First-principles data

- ordered Hf0.5Zr0.5O2 (Pc), substitutional Si impurity at the Hf site paired with a substitutional N impurity at the O site, polar orthorhombic phase, Hf and Zr in alternate (001) planes, charge 0, spin 1/2, on the O site with 2 Hf and 1 Zr at a mean 2.11 Å, about C1 symmetry, nucleus: Zr with 6 O at 2.11 to 2.31 Å and 1 N at 2.32 Å, 2.32 Å from the atom with the most spin: HSE06 (remark: this charge is never the stable one; the isotropic part is numerically unsure by about 3 MHz; the isotropic part lacks core polarization) isotropic ⁹¹Zr hyperfine coupling a 14.0 MHz
- monoclinic ZrO2 (P21/c), La on Zr's site next to N on O's site, charge -1, spin 1/2, on the O site with 4 Zr at a mean 2.21 Å, about C1 symmetry, nucleus: Zr with 6 O at 2.06 to 2.26 Å and 1 N at 2.28 Å, 2.28 Å from the atom with the most spin: DD-PBE0 on HSE06 geometries (remark: this charge is never the stable one; the isotropic part is numerically unsure by about 3 MHz; the isotropic part lacks core polarization) isotropic ⁹¹Zr hyperfine coupling a 9.83 MHz